First-principles data

GGA-PBE run on La₂Ba₂CuO₆ (I4/mmm) finished: formation energy = -2.48 eV/atom
GGA-PBEsol run on Tl₂PbSe₃ (C2/m) finished: formation energy = -0.33 eV/atom
PET-OMAD-S (machine-learned potential) run on hexagonal K₃Sb finished: formation energy = -0.41 eV/atom [observed: formation enthalpy = -188 kJ/mol (hexagonal DO18, 298 K)]
SevenNet-l3i5 (machine-learned potential) run on RbCuTaN₂ (P4̄m2) finished: formation energy = -0.24 eV/atom